Compound & Symmetry & System & Theory & Result \\
\hline
Au8Zn2Tl & C2/m & - & SOGGA11 & volume 18 Å³ per atom \\
Pb3HgSSe3 & Pm & on the lattice of Cd3HgSSe3 & PBEsol & median energy of the optical transitions 2.673 eV \\
Pb2FeMoO6 & P4/mmm & - & PET-OMat-S (machine-learned potential) & lowest optical phonon at the zone centre (negative if imaginary) -553.3 cm⁻¹ \\
MnAu2Ag6 & P-1 & - & LDA & density of states within about 0.2 eV of the Fermi level 0.370 states/eV per atom; spin polarisation near the Fermi level -22.80 %; largest spin moment on one atom 3.823 μB \\